When Si hopping along Si¹⁺-Si²⁺-O at a Si(111)/SiO2 interface, model A (entry 15: Si-Si 2.33 Å, Si-O-Si 133°) is calculated with PET-MAD (a learned potential), the formation energy with respect to the atom in crystalline silicon is 3.01 eV and the hopping barrier is 1.16 eV.